DFT results

Sn2GeSeTe2 [P3m1]
functional: WC
calculated minimum vertical band gap: 0.358 eV

ordered GaSe0.75S0.25, 2D slab
functional: r²SCAN
mean NN distance: 2.413 Å
vertical distance between the top and bottom atoms: 4.797 Å
a: 3.722 Å
unit cell dimension b: 6.446 Å
average distance from the Ga site to its 4 nearest neighbors: 2.433 Å

CsCa2Nb3O10 [P4/mmm]
functional: PBEsol
remark: doubtful: it includes the strain energy of another functional's geometry
E_form: -2.88 eV/atom

VMnAs [P4/nmm], ε_biax = +0.75% in the (100) plane
functional: PBEsol
remark: doubtful: the cells may differ in a second way, such as a distortion that only some of them made, so their differences needn't come from the stated change
density ρ: 7.437 g/cm3
mean NN distance: 2.461 Å
minimum first-shell distance around V: 2.511 Å
maximum first-shell V–neighbour separation r_max: 2.781 Å
out-of-plane strain ε_⊥ for the (100) orientation: -1.541 %

ordered AlTa0.5Nb0.5O4 [Cm]
functional: SevenNet-l3i5 (machine-learned potential)
compression modulus: 176 GPa

antiperovskite Sc3AlC [Pm-3m], fixed Sc3GaC cell
functional: PET-MAD-S 1.6 (machine-learned potential)
softest optical mode frequency at q = 0 (negative if unstable): 208.3 cm^-1

PtPdGeSi [Pmc21], +0.8% uniaxial strain along [001]
functional: PBEsol
density of states within about 0.2 eV of the Fermi energy: 0.243 states/eV per atom
E(ε) − E(0): 0.479 meV per atom
axial stress under uniaxial loading (tensile positive): 1.325 GPa

Sn5Ge5Si2 [Cm], sheared by +5.4% between the [100] and [010] axes
functional: PBEsol
density of states within about 0.4 eV of the Fermi energy: 0.123 states/eV per atom
E(ε) − E(0): 9.280 meV per atom
shear stress: 2.058 GPa

ordered AgGaSe0.5S1.5 [P1], P1 configuration, 50% heteroatomic pairs
functional: PBEsol
density ρ: 4.949 g/cm3
mean NN distance: 2.327 Å
a: 6.866 Å
unit cell dimension b: 6.932 Å
unit-cell parameter c: 7.925 Å

WTa6 [Fmmm]
functional: PBEsol
density of states within about 0.2 eV of the Fermi energy: 1.160 states/eV per atom

WMo3Te8 [Imm2], -1.6% biaxial strain in the (010) plane
functional: rVV10
a: 3.541 Å
unit cell dimension b: 28.73 Å
unit-cell parameter c: 6.134 Å
density ρ: 7.945 g/cm3
mean NN distance: 2.755 Å
minimum first-shell distance around W: 2.756 Å

Ga2AlP2Sb [Cm]
functional: PET-MAD-S 1.6 (machine-learned potential)
mean atomic volume: 22.9 A^3/atom